DFT results

Mg2MnAsO6 in P1; HSE06 hybrid DFT; calculated Eg: 2.8 eV
intermetallic Sc8RuAg2 in C2/m; r2SCAN meta-GGA; intensity reflection coefficient at 450 nm: 47 %; intensity reflection coefficient at 550 nm: 48 %; intensity reflection coefficient at 633 nm: 49 %; intensity reflection coefficient at 650 nm: 50 %
intermetallic Sr5Zn5Ga2 in C2/m; r2SCAN meta-GGA; shear modulus of elasticity: 13.7 GPa; Young modulus: 35.5 GPa; lateral contraction ratio ν: 0.29; theoretical density: 4.41 g/cm³; B: 27.2 GPa; universal elastic anisotropy index: 2.0
HfTiNi4Al2 in P4/mmm; r2SCAN meta-GGA; occupation n_5d per Hf atom: 3.3; occupied Hf 5d band center relative to the Fermi level: -3.20 eV; occupation n_3d per Ti atom: 2.9; occupied Ti 3d band center relative to the Fermi level: -2.49 eV; occupation n_3d per Ni atom: 8.9; occupied Ni 3d band center relative to the Fermi level: -2.35 eV
intermetallic CoNiZn2 in Cmmm; r2SCAN meta-GGA; cell volume per atom: 12 Å³ per atom
C5H4ClN2O2Rh in P2_1/c; r²SCAN+rVV10; formation energy per atom: -0.3 eV per atom
intermetallic CaZnGa2 in Cmcm; r2SCAN meta-GGA; orbital-resolved DOS at EF for Ca 3d (eV⁻¹ per Ca atom): 0.38; orbital-resolved DOS at EF for Zn 3d (eV⁻¹ per Zn atom): 0.014; orbital-resolved DOS at EF for Ga 4s (eV⁻¹ per Ga atom): 0.070; orbital-resolved DOS at EF for Ga 4p (eV⁻¹ per Ga atom): 0.31
TiNiAs (titanium nickel arsenide) in Pnma; r2SCAN meta-GGA; unscreened Drude plasma frequency ħω_p: 2.22 eV; smallest eigenvalue of the unscreened plasma frequency tensor: 1.92 eV; lowest-energy plasmon: 20.71 eV; solar absorptance of an opaque sample: 47 %; light transmittance τv of a 10 nm layer: 24 %; hyperbolic bandwidth: 0.00 eV
intermetallic ZrTiAl in Cmcm; r2SCAN meta-GGA; cell volume per atom: 19 Å³ per atom
C15H14ClN5O4 in C2/c; r²SCAN+rVV10; me*: 6.20 mₑ
Y4AsPSe2 in P2/m; r2SCAN meta-GGA (remark: metallic, and in good metals electrons carry most of the heat); Wiedemann–Franz estimate of κe at T = 300 K: 37 W m-1 K-1; Pugh ratio (K/G): 1.53; speed of sound (longitudinal): 5.38 km s⁻¹; speed of sound (transverse waves): 3.18 km s⁻¹; average speed of sound: 3.52 km s⁻¹; θ_Debye: 364 K; minimum lattice thermal conductivity κ_min: 0.79 W m-1 K-1
intermetallic ZrV8W3 in P3m1; r2SCAN meta-GGA; absorption cross section per unit volume of a small sphere in water from 400 to 700 nm: 9.2 μm²/μm³; absorption cross section per unit volume of a small sphere in water from 700 to 1350 nm: 2.9 μm²/μm³